(111) Mg$_6$SeS$_5$ surface in C2/m, Mg$_2$S$_2$-terminated, with Mg$_2$SeS beneath, from the bulk band edges / HSE06 / ionization energy: 5.92 eV